First-principles data

Compound  Symmetry  System  Theory  Remark  Result
CrFeSb₄  P2/m, #10  -  DFT (PBEsol)  -  density of states within about 0.2 eV of the Fermi level 0.385 states/eV per atom; spin polarisation near the Fermi level -62.43 %; largest spin moment on one atom 2.196 μB
NiAs-type TiS  -  nitrogen-on-sulfur substitution (N_S), substitution level 1/18  DFT (PBEsol)  -  density of states within about 0.4 eV of the Fermi level 0.567 states/eV per atom
Fe₂₆Ir  Fm3̄m, #225  -  DFT (PBEsol)  doubtful  density of states within about 0.4 eV of the Fermi level 1.458 states/eV per atom; spin polarisation near the Fermi level -1.45 %; largest spin moment on one atom 1.433 μB
orthorhombic LaTaO₄  -  molybdenum-on-lanthanum substitution (Mo_La), substitution level 1/4  DFT (r2SCAN)  -  net spin moment of the cell 3 μB; largest spin moment on one atom 2.465 μB
Ni₂Sn₂Sb  P2₁/m, #11  -  DFT-LDA  -  density of states within about 0.2 eV of the Fermi level 0.425 states/eV per atom
Ca₂Mg₃Y(110) surface  P4/mmm, #123  5.4 Å thin film  hybrid DFT (HSE06)  doubtful: it includes the strain energy of another functional's geometry  surface energy 0.69 J/m²
PtNi₂Cu₅(100) surface  I4/mmm, #139  9.0 Å thin film  HISS  -  work function 4.89 eV
K₂AgAuS₂(010) surface  C2/m, #12  12.6 Å thin film  hybrid DFT (HSE06)  -  ionization potential 5.20 eV
Y5Ga3  C2/m  neutral Y vacancy (site 4 of 4), 32-atom cell  BEEF-vdW  -  density of states within about 0.4 eV of the Fermi level 1.050 states/eV per atom
Hf2SnS5Se  -  neutral Se-on-S antisite (site 2 of 5) in a sheet, 27-atom cell  MS-B86bl  doubtful  electron affinity 5.24 eV
BaPt2Ga2  I4/mmm  neutral Ga vacancy, 25-atom cell, from the pure elements  MACE-MPA-0 (machine-learned potential)  -  formation energy 1.34 eV
Fe₂MnGeN(100) surface  I4/mcm, #140  7.7 Å thin film  hybrid DFT (HSE06)  not the ground state  calculated band gap 0.00 eV
Zr₄Cu₃(101) surface  I4/mmm, #139  12.7 Å thin film  MACE-MPA-0 (machine-learned potential)  -  surface energy 1.81 J/m²
Y₂AgSe(110) surface  Cmcm, #63  11.7 Å thin film  DFT (PBEsol)  -  density of states within about 0.2 eV of the Fermi level 0.737 states/eV per atom
CdAl₄Sb₄S(112̄0) surface  R3m, #160  8.7 Å thin film  DFT (PBEsol)  -  electron affinity 4.11 eV
ordered Ti₂GaSn₁.₅Ge₁.₅  Cm, #8  -  DFT (r2SCAN)  -  formation energy -0.30 eV per atom